{"formula": "SrSi7P10", "sg": "P1", "xc": "r2SCAN", "shortest Si–P distance [angstrom]": 2.19, "shortest Sr–P distance [angstrom]": 3.36}
{"formula": "Ba2Nd2Co4O11", "sg": "Pmmm", "xc": "r2SCAN", "shortest Co–O distance [angstrom]": 1.84, "shortest Nd–O distance [angstrom]": 2.53, "shortest Ba–O distance [angstrom]": 2.77}
{"formula": "BaMn4O8", "sg": "I4/m", "xc": "r2SCAN", "shortest Mn–O distance [angstrom]": 1.86, "shortest Ba–O distance [angstrom]": 2.82}
{"formula": "MnPS3", "sg": "P-31m", "xc": "r²SCAN+rVV10", "shortest P–S distance [angstrom]": 2.03, "shortest Mn–S distance [angstrom]": 2.60}
{"formula": "AgGaSeS", "sg": "I212121", "xc": "r2SCAN", "shortest Ga–S distance [angstrom]": 2.30, "shortest Ga–Se distance [angstrom]": 2.41, "shortest Ag–S distance [angstrom]": 2.55}
{"formula": "scheelite-type MoBaO4", "xc": "r2SCAN", "shortest Mo–O distance [angstrom]": 1.77, "shortest Ba–O distance [angstrom]": 2.75}
{"formula": "CoCu2F8", "sg": "P-1", "xc": "r²SCAN+U+rVV10", "shortest Co–F distance [angstrom]": 1.84, "shortest Cu–F distance [angstrom]": 1.87}
{"formula": "BaSrTi2O6", "sg": "P4/mmm", "xc": "r2SCAN", "shortest Ti–O distance [angstrom]": 1.93, "shortest Sr–O distance [angstrom]": 2.75, "shortest Ba–O distance [angstrom]": 2.79}
{"formula": "melilite-type ZnCa2Ge2O7", "xc": "r2SCAN", "shortest Ge–O distance [angstrom]": 1.72, "shortest Zn–O distance [angstrom]": 1.93, "shortest Ca–O distance [angstrom]": 2.40}
{"formula": "AgCaP", "sg": "P-62m", "xc": "r2SCAN", "shortest Ag–P distance [angstrom]": 2.68, "shortest Ca–P distance [angstrom]": 2.90}
{"formula": "CuLa4O7", "sg": "C2/m", "xc": "r2SCAN", "shortest Cu–O distance [angstrom]": 1.91, "shortest La–O distance [angstrom]": 2.29}
{"formula": "OsNa2O4", "sg": "P-62m", "xc": "r2SCAN", "shortest Os–O distance [angstrom]": 1.78, "shortest Na–O distance [angstrom]": 2.26}